Formula, Space group, Theory, Enthalpy of formation [eV/atom]
Sc3RhO6, R-3, r²SCAN, -3.11
SnGeO3, R-3, HSE06, -1.55
YIrSe2S, Pnma, HSE06+D3, -1.41
cubic Lu₃O₆Y, #206, r²SCAN, -3.86